First-principles data

We ran r2SCAN+rVV10 on volume diffusion of chlorine in iridium (remark: the same calculation in r2SCAN missed its lab check) and found that its excess energy of Cl on a substitutional site over the most favorable Cl configuration there is 0.03 eV and its E(Cl_Ir + V_Ir pair) − E(most stable Cl state there) is 0.00 eV.